DFT results

## KNaP₃ (space group Fmmm)
r2SCAN results
energy separation between the two highest valence bands: 0.54 eV